Simulation summary

Task: estimate the PBE result for Al4NiRhRu2 [R-3m, rhombohedral] (uniaxially strained by -3% along [0001]).
Answer: mean transverse strain ε_trans 0.737 %

Q: What does r2SCAN give for Co3Ge2SiTi3 [P-6, hexagonal] (uniaxially strained by +1.2% along [1-100])?
A: The mean transverse strain ε_trans is -0.362 %.

Q: What does PBEsol give for ordered Zr0.2Ti0.8N [R-3m, rhombohedral] (uniaxially strained by +2% along [0001])?
A: The mean transverse strain ε_trans is -0.555 %.

Task: estimate the PBE result for copper(II) oxide (CuO) [P4_2/mmc, tetragonal] (uniaxially strained by +1% along [110]).
Answer: mean transverse strain ε_trans -0.452 %

Task: estimate the PBE+D3(BJ) result for S2SbSe2Ta [P-6m2, hexagonal] (uniaxially strained by -0.5% along [11-20]).
Answer: mean transverse strain ε_trans 0.121 %

Task: estimate the LDA result for CoNi3Si8 [R-3m, rhombohedral] (uniaxially strained by +1% along [100]).
Answer: mean transverse strain ε_trans -0.331 %

Task: estimate the PBE result for Al2CoGeNi2 [P4mm, tetragonal] (uniaxially strained by -2.4% along [110]).
Answer: mean transverse strain ε_trans 0.860 %

Task: estimate the PBE result for Zr2In3Al3 [P-4m2] (+3% uniaxial strain along [001]).
Answer: mean transverse strain ε_trans -1.125 %

Task: estimate the PBEsol result for wurtzite aluminum nitride (uniaxially strained by +1% along [11-20]).
Answer: mean transverse strain ε_trans -0.261 %

Task: estimate the rev-vdW-DF2 result for Ge2SbTe5Y [P3m1, trigonal] (uniaxially strained by +1.6% along [0001]).
Answer: mean transverse strain ε_trans -0.400 %

Task: estimate the PBE result for AuCuSn8 [C222, orthorhombic] (uniaxially strained by -1% along [010]) (remark: doubtful: the k-mesh, or the interpolation on it, may be too coarse).
Answer: mean transverse strain ε_trans 0.306 %

Q: What does PBEsol give for ordered Ge0.75Si0.25 [P-6m2, hexagonal] (uniaxially strained by +2% along [0001])?
A: The mean transverse strain ε_trans is -0.283 %.

Task: estimate the PBE result for ordered Ga0.5Al0.5P [R3m, rhombohedral] (uniaxially strained by -1.5% along [1-100]).
Answer: mean transverse strain ε_trans 0.354 %

Task: estimate the PBE+D3(BJ) result for ordered MgBr1.5I0.5 [P3m1, trigonal] (uniaxially strained by +1.5% along [11-20]).
Answer: mean transverse strain ε_trans -0.357 %

Task: estimate the PBE result for AlGa5P6 [P3m1, trigonal] (uniaxially strained by -0.5% along [1-100]).
Answer: mean transverse strain ε_trans 0.104 %

Task: estimate the PBEsol result for CoFe4Ni3 [I4/mmm, tetragonal] (uniaxially strained by -1.5% along [001]).
Answer: mean transverse strain ε_trans 0.715 %